Computed values

A Zn atom (bonded to 4 O; 3.01 Å from the defect) at interstitial H (charge -1; as H on metal; nearest metals In at 1.7 Å, Ga at 2.7 Å, Zn at 3.0 Å, Zn at 3.3 Å and Ga at 3.5 Å) in low-density amorphous InGaZnO₄ (5.24 g/cm³) was studied in DFT (r2SCAN) (remark: such values missed their lab check; a learned potential made the glass; usually not the lowest form at this charge), where its ⁶⁷Zn quadrupole coupling C_Q (eQV_zz/h) equals -22.6 MHz and its quadrupole asymmetry parameter η equals 0.10.